With DFT-r2SCAN, we obtain for Ga2ZnAuSc4 (R-3m) a modulus of the gallium nuclear quadrupole coupling e²Qq/h of 0.899 MHz and a highest Ga NQR frequency of 0.449 MHz.
With DFT-r2SCAN, we obtain for Cu2TiSb (P4/mmm) a modulus of the titanium nuclear quadrupole coupling e²Qq/h of 18.7 MHz, a highest Ti NQR frequency of 4.00 MHz, a principal EFG component V_zz at the Sb site of 22.2 ×10²¹ V/m², an antimony electric field gradient (EFG) asymmetry parameter of 0.00, a modulus of the antimony nuclear quadrupole coupling e²Qq/h of 292 MHz and a highest Sb NQR frequency of 87.6 MHz.